Calculated properties

TiPtCu2 [No. 63] by HSE06 (remark: doubtful: it includes the strain energy of another functional's geometry) → formation energy per atom -0.43 eV/atom
LaAuSO2 [P21], -3.6% biaxial strain in the (001) plane, other dimensions held by evGW0@r²SCAN → theoretical lowest direct bandgap 3.288 eV